First-principles data

DLPNO-CCSD(T)/CBS//B3LYP-D4 plus ωB97M-V/SMD solvation run on the aqueous cleavage of the Si-C bond of Si(OH)3-C≡CH (a cluster model of a low-k film, as made or after a plasma) by F⁻, 3 further explicit waters, etchant at 1 mol/L, an alternative to the lowest path found, associative path (remark: this method missed its lab check) finished: Gibbs free energy barrier at 25 °C (largest rise from the reactants or any preceding minimum) = 58.0 kJ mol⁻¹
ωB97M-V/C-PCM//B3LYP-D4 run on splitting of the B(OH)2-OSi(OH)3 cluster (borosilicate glass model) at its B-O linkage by F⁻ in aqueous medium, explicit solvation by 3 further H2O, 1 mol dm⁻³ etchant, associative mechanism as an alternative to the lowest route found (remark: this method missed its lab check) finished: Gibbs free energy barrier at 25 °C (largest rise from the reactants or any preceding minimum) = 81.0 kJ mol⁻¹
ωB97M-V/C-PCM//B3LYP-D4 run on wet-etch step in which aqueous NH2OH, reacting through its O, breaks the Ga-O bond of Ga(OH)2(H2O)-OGa(OH)2(H2O) (cluster model for Ga2O3), 1 M etchant, 3 extra explicit solvent waters, competing path to the lowest found, bond from metal to incoming group forms first (remark: this method missed its lab check; the metal has fewer neighbors than in many solids, so may react far more easily than its film; the metal may hold too few waters; ωB97M-V's barriers on metals are below measured ones; forms with a further bridge, which can be much lower, were left out) finished: Gibbs free energy barrier at 25 °C (largest rise from the reactants or any preceding minimum) = 56.4 kJ mol⁻¹
PBE0-D3(BJ)/SMD//B3LYP-D4 run on the aqueous cleavage of the Si-N bond of SiF3-N(SiH3)2 (a cluster model of silicon nitride) by HCl, 3 further explicit waters, etchant at 1 mol/L, its parts already together, an alternative to the lowest path found, associative path (remark: this method missed its lab check; ωB97M-V's Si-N barriers are far below those from measured etch rates) finished: Gibbs free energy barrier at 25 °C (largest rise from the reactants or any preceding minimum) = 56.4 kJ mol⁻¹
ωB97M-V/SMD//B3LYP-D4 run on aqueous cleavage of the Sn-O bond of Sn(OH)3-OIn(OH)2(H2O) (a cluster model of an oxide of In, Ga, Zn or Sn, such as IGZO or ITO) by HF with H3O⁺, extra explicit H2O: 3, etchant: 1 M and pre-associated, path: alternative to the lowest found, first step: metal binds the incoming group (remark: this method missed its lab check; the metal has fewer neighbors than in many solids, so may react far more easily than its film; the metal may hold too few waters; ωB97M-V's barriers on metals are below measured ones; forms with a further bridge, which can be much lower, were left out) finished: Gibbs free energy barrier at 25 °C (largest rise from the reactants or any preceding minimum) = 58.6 kJ mol⁻¹
ωB97M-V/C-PCM//B3LYP-D4 run on the aqueous cleavage of the Zr-O bond of Zr(OH)3-OSi(OH)3 (a cluster model of a silicate of Zr) by H2O2 (keeping its O-O bond), 3 further explicit waters, etchant at 1 mol/L, a path on which the metal first binds the new group (remark: this method missed its lab check; the metal has fewer neighbors than in many solids, so may react far more easily than its film; the metal may hold too few waters; ωB97M-V's barriers on metals are below measured ones; forms with a further bridge, which can be much lower, were left out) finished: Gibbs free energy barrier at 25 °C (largest rise from the reactants or any preceding minimum) = 57.6 kJ mol⁻¹, log10 of the per-bond transition state theory rate in s⁻¹ at 25 °C in 1 M etchant = 2.7
ωB97M-V/SMD//B3LYP-D4 run on Si-O hydrolysis aided by F⁻ (aqueous, SiO2 modeled as the cluster Si(OSiH3)2(OH)-OSiH3), explicit solvation by 3 further H2O, 1 mol dm⁻³ etchant, associative mechanism as an alternative to the lowest route found (remark: this method missed its lab check) finished: Gibbs free energy barrier at 25 °C (largest rise from the reactants or any preceding minimum) = 76.0 kJ mol⁻¹
LC-ωPBE-D3(BJ)/SMD//B3LYP-D4 run on Si–Si bond rupture in aqueous medium with OH⁻ as the etching species (silicon represented by the cluster Si(OH)3–SiH3), no further explicit waters, etchant at 1 mol/L, associative path (remark: this method missed its lab check; with so few waters the separated reactants lie too high, so the etchant seems too reactive) finished: Gibbs free energy barrier at 25 °C (largest rise from the reactants or any preceding minimum) = 56.2 kJ mol⁻¹, log10 of the per-bond transition state theory rate in s⁻¹ at 25 °C in 1 M etchant = 2.9
ωB97M-V/SMD//B3LYP-D4 run on oxidation of the Si–H bond in the SiGe cluster model Si(GeH3)2(SiH3)–H by HO2⁻ in water, stepwise oxidation mechanism, 3 additional explicit waters, etchant concentration 1 mol/L (remark: this method missed its lab check; probably too high, as this functional overestimates saddles with a long O-O bond) finished: Gibbs free energy barrier at 25 °C (largest rise from the reactants or any preceding minimum) = 96.0 kJ mol⁻¹, log10 of the per-bond transition state theory rate in s⁻¹ at 25 °C in 1 M etchant = -4.0, per-bond log_10(k_TST/L mol⁻¹ s⁻¹) at 25 °C in the dilute limit = -4.0
ωB97M-V/C-PCM//B3LYP-D4 run on aqueous cleavage of the Si-Ge bond of SiH-Ge at a corner of a ten-atom cage cut from silicon and capped with H, as on a (111) face, with Si elsewhere (a cluster model of SiGe) by OH⁻, with 3 extra water molecules treated explicitly, 1 mol L⁻¹ etchant, direct pathway involving no adduct (remark: this method missed its lab check; ωB97M-V's barriers for Ge and SiGe are far above those from measured etch rates) finished: Gibbs free energy barrier at 25 °C (largest rise from the reactants or any preceding minimum) = 48.5 kJ mol⁻¹, log10 of the per-bond transition state theory rate in s⁻¹ at 25 °C in 1 M etchant = 4.3
ωB97M-V/C-PCM//B3LYP-D4 run on Si-Ge oxidation reaction of Si(OH)3-GeH3 (a molecular model of SiGe) with aqueous peroxyacetic acid, stepwise oxidation mechanism, 3 additional explicit waters, etchant concentration 1 mol/L (remark: this method missed its lab check; ωB97M-V's barriers for Ge and SiGe are far above those from measured etch rates) finished: Gibbs free energy barrier at 25 °C (largest rise from the reactants or any preceding minimum) = 102.0 kJ mol⁻¹, log10 of the per-bond transition state theory rate in s⁻¹ at 25 °C in 1 M etchant = -5.1
PBE0-D3(BJ)/SMD//B3LYP-D4 run on aqueous-phase scission of the germanium–silicon bond in Ge(SiH3)2F-SiH3 (a molecular model for SiGe) by HF, associative pathway, 3 additional explicit waters, etchant concentration 1 mol/L (remark: this method missed its lab check; ωB97M-V's barriers for Ge and SiGe are far above those from measured etch rates) finished: Gibbs free energy barrier at 25 °C (largest rise from the reactants or any preceding minimum) = 157.3 kJ mol⁻¹, log10 of the per-bond transition state theory rate in s⁻¹ at 25 °C in 1 M etchant = -14.8
PBE0-D3(BJ)/SMD//B3LYP-D4 run on hydrolysis of the Zr–O bond in the ZrO2 cluster model Zr(OH)2F-OZr(OH)3 by H2O in aqueous solution, hydrolysis in pure water, 3 additional explicit water molecules (remark: this method missed its lab check; the metal has fewer neighbors than in many solids, so may react far more easily than its film; the metal may hold too few waters; ωB97M-V's barriers on metals are below measured ones; forms with a further bridge, which can be much lower, were left out) finished: Gibbs free energy barrier at 25 °C (largest rise from the reactants or any preceding minimum) = 45.9 kJ mol⁻¹, base-10 logarithm of the per-bond Eyring rate (s⁻¹) in neat water at 25 °C = 4.8
ωB97M-V/SMD//B3LYP-D4 run on the aqueous cleavage of the Si-N bond of SiH3-NHSiH3 (a cluster model of hydrogen-rich nitride or polysilazane) by water, 3 further explicit waters, in pure water, an alternative to the lowest path found, associative path (remark: this method missed its lab check; ωB97M-V's Si-N barriers are far below those from measured etch rates) finished: Gibbs free energy barrier at 25 °C (largest rise from the reactants or any preceding minimum) = 107.6 kJ mol⁻¹
DLPNO-CCSD(T)/CBS//B3LYP-D4 plus ωB97M-V/SMD solvation run on reaction of the OH⁻ ion with GeH(SiH3)F-H (a cluster model of SiGe) in water that breaks the Ge-H bond, explicit solvation by 3 further H2O, 1 mol dm⁻³ etchant, associative mechanism as an alternative to the lowest route found (remark: this method missed its lab check; rough, as a constrained structure stands in for a saddle; ωB97M-V's barriers for Ge and SiGe are far above those from measured etch rates) finished: Gibbs free energy barrier at 25 °C (largest rise from the reactants or any preceding minimum) = 109.5 kJ mol⁻¹
PBE0-D3(BJ)/SMD//B3LYP-D4 run on aqueous cleavage of the Si-Si bond of SiH-Si across the dimer of a nine-atom cage cut from Si(100) and capped with H (a cluster model of silicon) by water, direct reaction in pure water with 3 more waters included explicitly, no intermediate adduct (remark: this method missed its lab check) finished: Gibbs free energy barrier at 25 °C (largest rise from the reactants or any preceding minimum) = 92.0 kJ mol⁻¹, base-10 logarithm of the per-bond Eyring rate (s⁻¹) in neat water at 25 °C = -3.3
LC-ωPBE-D3(BJ)/SMD//B3LYP-D4 run on breaking of the Al-N bond in a cluster model of AlN, Al(OH)2(H2O)-NHAl(OH)2(H2O), on reaction with OH⁻ in the aqueous phase, explicit solvation by 3 extra waters, 1 molar etchant, hydrolytic mechanism (remark: this method missed its lab check; the metal has fewer neighbors than in many solids, so may react far more easily than its film; the metal may hold too few waters; ωB97M-V's barriers on metals are below measured ones; forms with a further bridge, which can be much lower, were left out) finished: Gibbs free energy barrier at 25 °C (largest rise from the reactants or any preceding minimum) = 54.8 kJ mol⁻¹, log10 of the per-bond transition state theory rate in s⁻¹ at 25 °C in 1 M etchant = 3.2
PBE0-D3(BJ)/SMD//B3LYP-D4 run on Si–H bond cleavage in the silicon cluster model SiH(SiH3)2-H by OH⁻ in aqueous solution, explicit solvation by 4 further H2O, 1 mol dm⁻³ etchant, associative mechanism as an alternative to the lowest route found (remark: this method missed its lab check) finished: Gibbs free energy barrier at 25 °C (largest rise from the reactants or any preceding minimum) = 70.3 kJ mol⁻¹
LC-ωPBE-D3(BJ)/SMD//B3LYP-D4 run on the aqueous cleavage of the Si-N bond of Si(NH2)3-NHCH3 (a cluster model of SiCN) by acid hydrolysis with H3O⁺, 3 further explicit waters, etchant at 1 mol/L, an alternative to the lowest path found, associative path (remark: this method missed its lab check; ωB97M-V's Si-N barriers are far below those from measured etch rates) finished: Gibbs free energy barrier at 25 °C (largest rise from the reactants or any preceding minimum) = 38.4 kJ mol⁻¹
ωB97M-V/C-PCM//B3LYP-D4 run on H3PO4-assisted aqueous reaction of H2O with the ring cluster Si(OH)2NH(SiH2NH)3 (a model of silicon nitride) that breaks the Si–N bond of Si(OH)2-NH, explicit solvation by 3 further H2O, 1 mol dm⁻³ etchant, associative mechanism as an alternative to the lowest route found (remark: this method missed its lab check; ωB97M-V's Si-N barriers are far below those from measured etch rates) finished: Gibbs free energy barrier at 25 °C (largest rise from the reactants or any preceding minimum) = 64.3 kJ mol⁻¹
r²SCAN-D4/SMD//B3LYP-D4 run on aqueous cleavage of the Si-O bond of Si(OH)2-O in the ring Si(OH)2O(Si(OH)2O)3 (a cluster model of SiO2) by water (helped by H3PO4), associative pathway, 3 additional explicit waters, etchant concentration 1 mol/L (remark: this method missed its lab check) finished: Gibbs free energy barrier at 25 °C (largest rise from the reactants or any preceding minimum) = 77.4 kJ mol⁻¹, log10 of the per-bond transition state theory rate in s⁻¹ at 25 °C in 1 M etchant = -0.8
LC-ωPBE-D3(BJ)/SMD//B3LYP-D4 run on the aqueous oxidation of the Si-H bond of Si(AsH2)(SiH3)(OH)-H (a cluster model of silicon with arsenic) by H2O2, 3 further explicit waters, etchant at 1 mol/L, multistep oxidation (remark: this method missed its lab check) finished: Gibbs free energy barrier at 25 °C (largest rise from the reactants or any preceding minimum) = 142.0 kJ mol⁻¹, log10 of the per-bond transition state theory rate in s⁻¹ at 25 °C in 1 M etchant = -12.1
LC-ωPBE-D3(BJ)/SMD//B3LYP-D4 run on the aqueous cleavage of the Si-O bond of Si(NHSiH3)(OSiH3)(OH)-OSiH3 (a cluster model of silicon oxynitride) by HF with H3O⁺, 3 further explicit waters, etchant at 1 mol/L, its parts already together, associative path (remark: this method missed its lab check) finished: Gibbs free energy barrier at 25 °C (largest rise from the reactants or any preceding minimum) = 41.5 kJ mol⁻¹, log10 of the Eyring rate constant per bond (s⁻¹) at 25 °C and 1 M preassociated etchant = 5.5
PBE0-D3(BJ)/SMD//B3LYP-D4 run on the aqueous cleavage of the In-Sb bond of In(OH)2(H2O)-SbH2 (a cluster model of InSb) by OH⁻, 3 further explicit waters, etchant at 1 mol/L, hydrolysis (remark: this method missed its lab check; the metal has fewer neighbors than in many solids, so may react far more easily than its film; the metal may hold too few waters; ωB97M-V's barriers on metals are below measured ones) finished: Gibbs free energy barrier at 25 °C (largest rise from the reactants or any preceding minimum) = 131.0 kJ mol⁻¹, log10 of the per-bond transition state theory rate in s⁻¹ at 25 °C in 1 M etchant = -10.2
ωB97M-V/SMD//B3LYP-D4 run on oxidation of the Si–H bond in the silicon cluster model Si(SiH3)F2–H by HO2⁻ in aqueous solution, alternative path (not the lowest found) via multi-step oxidation, 3 extra explicit waters, 1 M etchant (remark: this method missed its lab check; rough, as a constrained structure stands in for a saddle; probably too high, as this functional overestimates saddles with a long O-O bond) finished: Gibbs free energy barrier at 25 °C (largest rise from the reactants or any preceding minimum) = 74.0 kJ mol⁻¹
LC-ωPBE-D3(BJ)/SMD//B3LYP-D4 run on the aqueous cleavage of the Si-O bond of Si(CH3)2F-OSiH3 (a cluster model of a low-k organosilicate) by acid hydrolysis with H3O⁺, 3 further explicit waters, etchant at 1 mol/L, associative path (remark: this method missed its lab check; probably too high, as the hydronium must stay beside the bond) finished: Gibbs free energy barrier at 25 °C (largest rise from the reactants or any preceding minimum) = 100.1 kJ mol⁻¹, log10 of the per-bond transition state theory rate in s⁻¹ at 25 °C in 1 M etchant = -4.7
LC-ωPBE-D3(BJ)/SMD//B3LYP-D4 run on aqueous oxidation of the Si-Si bond of SiH2-SiH2 in the ring SiH2(SiH2)3 (a cluster model of amorphous silicon) by H2O2, alternative path (not the lowest found) via multi-step oxidation, 3 extra explicit waters, 1 M etchant (remark: this method missed its lab check) finished: Gibbs free energy barrier at 25 °C (largest rise from the reactants or any preceding minimum) = 137.0 kJ mol⁻¹
ωB97M-V/SMD//B3LYP-D4 run on reaction in water of the OH⁻ anion with the silicon nitride model compound Si(OH)3-N(SiH3)2 to break the Si–N bond, explicit solvation by 3 further H2O, 1 mol dm⁻³ etchant, associative mechanism as an alternative to the lowest route found (remark: this method missed its lab check; ωB97M-V's Si-N barriers are far below those from measured etch rates) finished: Gibbs free energy barrier at 25 °C (largest rise from the reactants or any preceding minimum) = 79.9 kJ mol⁻¹
LC-ωPBE-D3(BJ)/SMD//B3LYP-D4 run on the aqueous cleavage of the Zr-N bond of Zr(OH)3-NHZr(OH)3 (a cluster model of the oxidised surface of a nitride of Zr) by HF, 3 further explicit waters, etchant at 1 mol/L, a path on which the metal first binds the new group (remark: this method missed its lab check; rough, as its top isn't a saddle; the metal has fewer neighbors than in many solids, so may react far more easily than its film; the metal may hold too few waters; ωB97M-V's barriers on metals are below measured ones; forms with a further bridge, which can be much lower, were left out) finished: Gibbs free energy barrier at 25 °C (largest rise from the reactants or any preceding minimum) = 51.6 kJ mol⁻¹, log10 of the per-bond transition state theory rate in s⁻¹ at 25 °C in 1 M etchant = 3.7
LC-ωPBE-D3(BJ)/SMD//B3LYP-D4 run on wet-etch reaction in which liquid water breaks the Ge-Ge bond of germanium modeled as a GeH(OH)2-GeH3 cluster, microsolvated by 3 additional waters, in pure water, associative channel, not the lowest located (remark: this method missed its lab check; ωB97M-V's barriers for Ge and SiGe are far above those from measured etch rates) finished: Gibbs free energy barrier at 25 °C (largest rise from the reactants or any preceding minimum) = 161.5 kJ mol⁻¹
ωB97M-V/SMD//B3LYP-D4 run on aqueous Si(OSiH3)2F-OSiH3 + HF + H3O⁺ reaction (Si–O cleavage, SiO2 cluster model), 1 M pre-complexed etchant, +3 explicit H2O, associative route (remark: this method missed its lab check) finished: Gibbs free energy barrier at 25 °C (largest rise from the reactants or any preceding minimum) = 63.3 kJ mol⁻¹, log10 of the Eyring rate constant per bond (s⁻¹) at 25 °C and 1 M preassociated etchant = 1.7
r²SCAN-D4/SMD//B3LYP-D4 run on Ge-Si cleavage by aqueous HF/HCl in a Ge(SiH3)(OH)2-SiH3 cluster representing SiGe, microsolvated by 3 additional waters, 1 M etchant with its components preassociated, direct no-adduct channel other than the lowest identified (remark: this method missed its lab check; ωB97M-V's barriers for Ge and SiGe are far above those from measured etch rates) finished: Gibbs free energy barrier at 25 °C (largest rise from the reactants or any preceding minimum) = 135.2 kJ mol⁻¹